According to r2SCAN+rVV10//rev-vdW-DF2, N₂* on Mo(110) at an EtCp precoverage of 2.3 nm⁻² (A = 1.75 nm²) (remark: the same calculation in rev-vdW-DF2 missed its lab check on clean surfaces; the clean surface's cell may differ in width) has a change in adsorption energy from the clean surface (positive if weaker) of 0.21 eV.

According to r2SCAN+rVV10//rev-vdW-DF2, HI adsorbed on Ru(0001) precovered with 3.1 Me-amd per nm² (1.59 nm² cell, Me-amd: N,N'-dimethylacetamidinate) (remark: the same calculation in rev-vdW-DF2 missed its lab check on clean surfaces; an adsorbed state may be short-lived; the clean surface's cell may differ in width; it binds differently on the clean surface) has a change in adsorption energy from the clean surface (positive if weaker) of 0.54 eV.

According to RPBE//rev-vdW-DF2, atomic H adsorbed on Ir(211) precovered with 1.6 (EtCp) per nm² (1.82 nm² cell) (remark: the same calculation in rev-vdW-DF2 missed its lab check on clean surfaces; the clean surface's cell may differ in width) has a change in adsorption energy from the clean surface (positive if weaker) of 0.01 eV.

According to RPBE//rev-vdW-DF2, H₂ on Rh(211) with 5.6 preadsorbed Cl atoms per nm² (A = 1.07 nm²) (remark: the same calculation in rev-vdW-DF2 missed its lab check on clean surfaces; it may split as it lands) has a change in adsorption energy from the clean surface (positive if weaker) of 0.37 eV.

According to r2SCAN+rVV10//rev-vdW-DF2, SiCl₄* on Ni/Si-terminated NiSi(111) precovered with 7.8 Ni*/nm² (A = 1.16 nm²) (remark: the same calculation in rev-vdW-DF2 missed its lab check on clean surfaces; it binds differently on the clean surface) has a change in adsorption energy from the clean surface (positive if weaker) of -0.68 eV.